OFR2 predicts that triclinic C₆H₁₂AgN₂O₈ (P1̄) has a density of states within about 0.4 eV of the Fermi level of 0.097 states/eV per atom.
HSE06 predicts that trigonal FePtF₆ (P3̄1c) has a magnetic moment of 0.50 μB/atom.
r²SCAN predicts that trigonal AuAgPd₂In₂ (P3m1) (+3% biaxial strain in the (0001) plane) has a lattice constant a of 4.741 Å, a lattice constant c of 5.608 Å, a density of 11.37 g/cm³, a mean distance to the nearest neighbour of 2.782 Å, a shortest distance from Pd to its first shell of neighbours of 2.777 Å and a longest distance from Pd to its first shell of neighbours of 3.397 Å.
r²SCAN gives Mo2InC (P63/mmc) a formation energy of -0.05 eV/atom.
HSE06+D3 gives C6H14N4O4S2 (P-1) (at 1 GPa) a longest distance from O to its first shell of neighbours of 1.437 Å and a change in volume of -7.647 %.
HSE06 gives trigonal HfZr₃Pb₂As₂ (P3̄m1) (P-3m1 order with 0% unlike pairs) (remark: doubtful: it includes the strain energy of another functional's geometry) a formation energy of -0.75 eV/atom.
PBEsol gives orthorhombic FePdB₂ (Imma) (on the lattice of FeNiB2) a mean distance to the nearest neighbour of 1.913 Å and a mean distance from the Pd site to its 7 nearest neighbours of 2.161 Å.
r²SCAN gives Ti7Cr6 (R-3m) a volume of 14.2 Å³/atom.
rSCAN predicts that hexagonal MnFe (P6mm) has a magnetic moment of 3.23 μB/atom.
PET-OMat-S (machine-learned potential) gives orthorhombic TiTaCo₄Ni₂ (Pmm2) a bulk modulus of 211 GPa.
BEEF-vdW gives tetragonal CaMnRuSi₂ (I4̄m2) (spins up-up-down) a magnetic moment of 0.16 μB/atom.
HSE06 predicts that cubic BeCu₃O₄ (P4̄3m) has a density of states within about 0.2 eV of the Fermi level of 0.451 states/eV per atom.